[r2SCAN] ZnPd2Ta (space group P4/mmm, tetragonal): rigidity modulus = 75.7 GPa, elastic modulus = 200 GPa, Poisson coefficient = 0.32, ρ = 12.7 g/cm³, bulk modulus of elasticity = 189 GPa, elastic anisotropy index Aᵁ = 0.89
[r²SCAN+rVV10] Ba2GeSbTe5 (space group Cmc21): volume per atom = 35.5 Å³ per atom
[r²SCAN+U] CuMn3Cr2(PO4)6 (space group P1): average Bader volume per Cu atom = 8.9 Å³, average Bader volume per Mn atom = 7.3 Å³, average Bader volume per Cr atom = 8.7 Å³, average Bader volume per P atom = 2.8 Å³, average Bader volume per O atom = 14.5 Å³
[r2SCAN] ScMnFeC2 (space group I-4m2): average imaginary part of the interband relative permittivity (800–2500 nm) = 31
[r2SCAN] RhZr6Te2 (space group P-62m, hexagonal): Fermi-level density of states = 0.60 per eV per atom
[r2SCAN] Pt5CuZn4 (space group P4/mmm): stiffness matrix element C11 = 322 GPa, stiffness matrix element C12 = 117 GPa, stiffness matrix element C13 = 178 GPa, stiffness matrix element C33 = 225 GPa, stiffness matrix element C44 = 90.7 GPa, stiffness matrix element C66 = 63.9 GPa
[GW (G₀W₀@r²SCAN)] MoO3-II: calculated bandgap energy = 3.67 eV [measured: MoO3 (Pnma): band gap = 2.9 eV (direct)]
[r2SCAN] Ni4Zr2HfP4 (space group Pm, monoclinic): volume per atom = 14.6 Å³ per atom
[r2SCAN] Sm3Si2O6Cl5 (space group C2/m, monoclinic): electron density-of-states effective mass = 2.9 m_0, Nc at 300 K = 1.2e+20 cm⁻³, CB1–CB2 separation = 0.27 eV, hole effective mass = 6.0 m_0, hole DOS effective mass = 6.3 m_0, effective DOS Nv (T = 300 K) = 4e+20 cm⁻³
[HSE06] TlK3Rb2F6 (space group C2/m, monoclinic): calculated bandgap energy = 5.30 eV
[r2SCAN] Sn2Al2KRb (space group P4mm, tetragonal): optical absorption per unit volume of a small spherical particle in water between 400 and 700 nm = 10 μm²/μm³, optical absorption per unit volume of a small spherical particle in water between 700 and 1350 nm = 3.7 μm²/μm³
[r2SCAN] IrFe (space group Pm-3m, cubic): optical absorption per unit volume of a small spherical particle in water between 400 and 700 nm = 7.3 μm²/μm³, optical absorption per unit volume of a small spherical particle in water between 700 and 1350 nm = 2.0 μm²/μm³